Task: estimate the rev-vdW-DF2 result for the reaction CH3C(C)C(CC)CHCHCC* → CCCHCHCCC* + CH3CC* on Ru(0001) (remark: this method missed its lab check).
Answer: activation barrier from the adsorbed reactant 1.08 eV

Q: What does r2SCAN+rVV10//rev-vdW-DF2 give for *CCHCHO → *CCHCO + *H over Cu(111) (remark: the same calculation in rev-vdW-DF2 missed its lab check)?
A: The activation barrier from the adsorbed reactant is 1.10 eV.

Q: What does RPBE//rev-vdW-DF2 give for the reaction Ti(CH3)2* → Ti(CH3)* + CH3* on Si-terminated TiSi(210) (axes b < c < a)?
A: The activation barrier from the adsorbed reactant is 1.14 eV.

Q: What does rev-vdW-DF2 give for the surface reaction CH3C(CH2)NCCHN* → CH2C(CH2)NCCHN* + H* on the Ni-terminated δ-Ni2Si(100) surface (axes b < a < c) (remark: this method missed its lab check)?
A: The activation barrier from the adsorbed reactant is 0.72 eV.

Task: estimate the RPBE//rev-vdW-DF2 result for the reaction Ir(EtCp)(cod)* → Ir(cyclo[C(CHCH3)CHCHCHCH])(cod)* + H* on Ir(111) precovered with 5.0 O per nm² (1.61 nm² cell, cod: 1,5-cyclooctadiene).
Answer: activation barrier from the adsorbed reactant 1.44 eV and energy of the transition state less that on the clean surface, both relative to the gas 0.16 eV

Task: estimate the RPBE//rev-vdW-DF2 result for loss of one O atom from adsorbed CO2 to the surface, forming CO* and O*, on Si-terminated MoSi2(112) in the tetragonal phase.
Answer: activation barrier from the adsorbed reactant 0.61 eV and energy of the transition state relative to the gas-phase reactant 0.49 eV

Task: estimate the optB88-vdW//rev-vdW-DF2 result for *CH3C → *CH2C + *H over Mo(110) (remark: the same calculation in rev-vdW-DF2 missed its lab check).
Answer: activation barrier from the adsorbed reactant 0.60 eV

Q: What does r2SCAN+rVV10//rev-vdW-DF2 give for the reaction SiICH3* → SiCH3* + I* on Si-terminated PtSi(011) (axes b < a < c) (remark: the same calculation in rev-vdW-DF2 missed its lab check)?
A: The activation barrier from the adsorbed reactant is 0.23 eV.

Q: What does RPBE//rev-vdW-DF2 give for the dissociation step *Al(CH3)3Cl → *Al(CH3)2Cl + *CH3 on the (110) facet of NiAl terminated by both Al and Ni?
A: The activation barrier from the adsorbed reactant is 0.16 eV.

Q: What does optB88-vdW//rev-vdW-DF2 give for the reaction CH3C(CH)CH2* → CH3C(C)CH2* + H* on Al-terminated Al3Ta(110) (remark: the same calculation in rev-vdW-DF2 missed its lab check)?
A: The activation barrier from the adsorbed reactant is 0.88 eV.

Task: estimate the RPBE//rev-vdW-DF2 result for CH3CH(CH2)CH3* -> CH3CH(CH)CH3* + H* on γ-TiAl(110) with Al termination.
Answer: activation barrier from the adsorbed reactant 1.32 eV

Task: estimate the r2SCAN+rVV10//rev-vdW-DF2 result for the reaction Ti(CH2)* → Ti* + CH2* on Si-terminated C49-TiSi2(021) (axes a < c < b) (remark: the same calculation in rev-vdW-DF2 missed its lab check; the saddle has no imaginary mode on a rigid slab; an earlier saddle may be higher).
Answer: activation barrier from the adsorbed reactant 0.39 eV